DFT results

PBEsol+D3(BJ) predicts that RbCs<sub>3</sub>Br<sub>2</sub>I<sub>2</sub> (space group R-3m) has an average volume per atom of 46.2 Å³/atom.
HSE06+D3(BJ) gives tetragonal BaCaO6Sn2 (space group I-42m, #121) a computed band gap of 3.35 eV.